DFT results

We ran DFT (PBEsol) on Mo6 W1 [Fmmm] (-3% biaxial strain parallel to (010), zero out-of-plane strain) and found that its nearest-neighbor distance averaged over all atoms is 2.631 Å, its smallest first-neighbour distance of tungsten is 2.647 Å and its longest W–X distance (X = first-shell neighbor) is 2.687 Å.
When Eu1 Se2 Zn1 [R-3m] is calculated with DFT (PBE), the net magnetization is 1.74 Bohr magnetons per atom.
When Si2Mo2CN [Cmmm] is calculated with PW91 (remark: doubtful: it includes the strain energy of another functional's geometry), the heat of formation is 0.47 eV/atom.
We ran PET-OMat-S (machine-learned potential) on Ge1 Si1 [Pm] and found that its volume per atom is 22.0 Å^3/atom.
We ran optB88-vdW on H1 I1 La2 Se2 [Pmm2] (remark: doubtful: the gap is so narrow that the bands may be crossed or inverted) and found that its calculated min. direct gap is 0.549 eV.
When Ge3 Ni2 Pt2 Si1 [Pm] (-3% biaxial strain parallel to (001)) is calculated with DFT (PBEsol), the longest Ge–X distance (X = first-shell neighbor) is 2.693 Å and the out-of-plane strain ε<sub>⊥</sub> for the (001) orientation is 3.709 %.
When Ge5 N8 Si1 [I-4] is calculated with MACE-MPA-0 (machine-learned potential), the second-order elastic constant C<sub>44</sub> is 129.9 GPa, the Voigt-Reuss-Hill Poisson ratio ν<sub>VRH</sub> is 0.282, the theoretical Vickers hardness (H<sub>v</sub>, empirical model) is 14.40 GPa, the longitudinal wave speed c<sub>L</sub> in a polycrystal is 7.761 km s⁻¹, the S-wave velocity of the polycrystalline material is 4.273 km s⁻¹ and the Debye temperature Θ<sub>D</sub> from the average sound velocity is 629.4 K.
When Fe4 Sn4 Y3 [Immm] is calculated with DFT (PBE), the lattice parameter a is 4.590 Å, the lattice constant b is 6.936 Å and the c-axis lattice parameter is 14.38 Å.
When C5 Si4 Sn1 [P3m1] (+1% [1-100] uniaxial strain) is calculated with GFN1-xTB (tight binding), the orientationally averaged effective hole mass (harmonic average) is 1.112 m_e, the total energy per atom referenced to zero strain is 1.244 meV atom⁻¹ and the uniaxial tensile stress (negative in compression) is 3.417 GPa.
When In2 O3 S3 V2 [C2] (moments aligned ferromagnetically) is calculated with HSE06 hybrid DFT, the highest spin moment of any atom is 1.463 μB.
We ran r²SCAN+SOC on Li7 O6 Ta1 [R3] and found that its orientationally averaged effective hole mass (harmonic average) is 1.201 m_e.
We ran DFT (PBEsol) on Al1 As2 Ga1 [P1] and found that its volume per atom is 23.0 Å^3/atom.